First-principles data

Ru(0001) surface covered by a quarter monolayer of oxygen on hcp sites in a (2×2) pattern, reaction Hf(NEtMe)4 → C12H31HfN4* + H* (by C-H scission, on the surface's metal atoms; Hf(NEtMe)4 = tetrakis(ethylmethylamido)hafnium), cell footprint 1.01 nm² by r2SCAN+rVV10 (remark: crowded by its periodic images) → d_TS(C–H) of the bond cleaved in the reaction 1.71 Å, lower bound on ν_imag of the transition state 281 cm-1, ΔZPE‡ relative to the separated reactants -0.10 eV